Simulation summary

formula	space group	functional	result
Ti₆Sn₂N	P3̄m1	r2SCAN	shortest Ti–N bond length 2.07 Å; shortest Ti–Sn bond length 2.96 Å
BaBiBr	P21/m	r2SCAN+rVV10	NN Bi–Bi separation 3.08 Å; shortest Ba–Br bond length 3.36 Å
Au₃In₃Sb	R3̄	r2SCAN	shortest Au–In bond length 2.77 Å; shortest Au–Sb bond length 2.88 Å
Sc₄Co₂RhZn	R3̄m	r2SCAN	shortest Sc–Rh bond length 2.73 Å; shortest Sc–Co bond length 2.76 Å; shortest Sc–Zn bond length 2.80 Å
PdAuF₆	P1̄	r2SCAN	shortest Pd–F bond length 1.91 Å; shortest Au–F bond length 2.09 Å
Ac2MgZrO6	P21/c	r2SCAN	shortest Zr–O bond length 2.09 Å; shortest Mg–O bond length 2.10 Å; shortest Ac–O bond length 2.51 Å
BaRuGe₃	I4mm	r2SCAN	shortest Ru–Ge bond length 2.42 Å; shortest Ba–Ge bond length 3.35 Å
K₂Er₂NpSe₆	C2/m	r2SCAN+rVV10	shortest Np–Se bond length 2.83 Å; shortest Er–Se bond length 2.84 Å; shortest K–Se bond length 3.28 Å
Ce2H4S	R-3m	r2SCAN	shortest Ce–H bond length 2.29 Å; shortest H–S bond length 2.96 Å
Na₄Cd₂Si₃O₁₀	C2/c	r2SCAN	shortest Si–O bond length 1.60 Å; shortest Cd–O bond length 2.23 Å; shortest Na–O bond length 2.23 Å
Ba6Pd2N	P21/c	r2SCAN	shortest Ba–N bond length 2.69 Å; shortest Ba–Pd bond length 3.19 Å
Mg₂CoIrGe₂	Ibam	r2SCAN	shortest Co–Ge bond length 2.39 Å; shortest Ir–Ge bond length 2.51 Å; shortest Mg–Ge bond length 2.76 Å
RbLiBa₂I₆	R3	r2SCAN+rVV10	shortest Li–I bond length 3.05 Å; shortest Ba–I bond length 3.39 Å; shortest Rb–I bond length 3.48 Å
Rb₂S₃	Cmc2₁	r2SCAN+rVV10	NN S–S separation 2.09 Å; shortest Rb–S bond length 3.23 Å
Ba6RhAg2	P21/c	r2SCAN	shortest Ba–Rh bond length 3.00 Å; shortest Ba–Ag bond length 3.42 Å
Tl₂CeAcS₄	P2/m	r2SCAN+rVV10	shortest Ce–S bond length 2.87 Å; shortest Ac–S bond length 2.97 Å; shortest Tl–S bond length 3.23 Å